Simulation summary

Within HSE06, a vacancy of Hf in monoclinic HfO2 (P21/c) (charge -3, spin 1/2, about C1 symmetry, nucleus: O with 2 Hf at 1.91 to 1.95 Å, 2.85 Å from the atom with the most spin) (remark: this charge is never the stable one) is found to have an isotropic hyperfine interaction with the oxygen-17 nucleus of -3.95 MHz, a ¹⁷O dipolar hyperfine coupling T (A∥ = a_iso + 2T) of -2.63 MHz, a ¹⁷O quadrupolar coupling constant CQ of 1.38 MHz, an electric field gradient asymmetry parameter of 0.32, a Voronoi spin population of the atom of 0.012 electrons and a spin-up minus spin-down s occupation in the atom's PAW sphere of 0.001 electrons.
Within HSE06, a single N-for-O substitution in amorphous-phase InGaZnO4 (site: O, original bonds: O–In 2.05 Å, O–In 2.06 Å, O–In 2.12 Å) (remark: a learned potential made the glass; not checked against measurements, and a related check on crystals missed; a single hole may be bound too weakly; one site in one model) is found to have a (0/1-) defect level below the bottom of the conduction band of 0.61 eV and an acceptor ionization energy (0/1-) of 1.80 eV.
A C atom (in C3H8HfN; bonded to 2 H, N and C) of the adsorbed product of the step O-H* + (O)2Hf(NEtMe)2* → (O)3Hf(NEtMe)* + HNEtMe (earlier: Hf(NEtMe)4 binds at O-H and loses NEtMe as HNEtMe, then the grafted group loses NEtMe as HNEtMe to another O-H) on amorphous SiO2 with 4.1 OH per nm² (coverage 0.69 per nm²) was studied in HSE06 ΔSCF on r2SCAN+rVV10 geometries (remark: its lab check passed, but had no case like this; one small patch, and a learned potential made the glass; the surface is metastable, as it has a lower form; the product may have lower forms), where its C 1s binding energy (referenced to the vacuum level of the adsorbate-free surface, calibrated to one measured line) equals 291.39 eV.
Within ωB97M-V//r2SCAN+rVV10, H2O2 on an unpassivated Si0.5Ge0.5(100) film surface, buckled dimers, primitive (2×2) reconstruction (intact molecule, surface coverage 0.82 nm^-2) (remark: the same calculation in r2SCAN+rVV10 missed its lab check; one random arrangement of the alloy; at best metastable, as a reacted form is lower in r2SCAN+rVV10) is found to have a ΔE_ads (negative means binding) of -0.98 eV.
Within r2SCAN with HSE06 band edges, a Ce_Zr center in monoclinic zirconium(IV) oxide (remark: not checked against measurements) is found to have an E_ZPL (hole capture, initial charge -1) of 3.77 eV, a relaxation energy for hole capture in charge state -1 of 0.82 eV, a mean phonon energy ħω for hole capture at q = -1 of 78 meV, a S (Huang–Rhys, lower bound) for h⁺ capture at q = -1 of 10.5, a classical barrier height Eb for nonradiative h⁺ capture at q = -1 of 2.66 eV and an emission bandwidth at 300 K for hole capture by a center of charge -1 of 0.62 eV.
Within transition-state theory on ωB97M-V//PBE0-D3(BJ), the gas-phase reaction Si2H6 + NH3 → SiH3(NH2) + SiH4 (remark: not checked against measurements; the barrier from the reactants' complex may be much higher) is found to have a log10(k′/s⁻¹), with k′ the pseudo-first-order rate constant at 100 Pa co-reactant and 200 °C of -13.9, a log10(k′/s⁻¹), with k′ the pseudo-first-order rate constant at 100 Pa co-reactant and 300 °C of -10.9 and a log10(k′/s⁻¹), with k′ the pseudo-first-order rate constant at 100 Pa co-reactant and 400 °C of -8.7.
free-standing 2H-WS2 monolayer with Fe at the W site was studied in rev-vdW-DF2 (remark: such values missed their lab check), where its (1-/2-) defect level above the top of the valence band equals 2.38 eV, its (1-/2-) defect level below the bottom of the conduction band equals -0.52 eV and its ε(-1/-2) − E_vac equals -3.55 eV.
Within transition-state theory on rev-vdW-DF2//r2SCAN+rVV10 (no better than guessing on published processes), the initial uptake of bis(acetylacetonato)dicarbonylruthenium after the inhibitor aniline (100 Pa; a full layer wherever it stays) on bare Ru(0001) versus methylated amorphous SiO2 (a model of SiOCH), with 2.8 Si-CH3 and 1.4 OH per nm² (precursor at 10 Pa) (remark: this method missed its lab check on sticking probabilities; first steps on ideal surfaces, not a film's selectivity; one patch of a glass that a learned potential made; the slab may have a lower form; this approach missed its lab check on selectivity; uptake on Ru(0001) may be too high; uptake on SiOCH is rough) is found to have a log10 uptake rate on Ru(0001) minus log10 uptake rate on SiOCH at 150 °C of 12.4 and a log10 uptake rate on Ru(0001) minus log10 uptake rate on SiOCH at 250 °C of 11.2.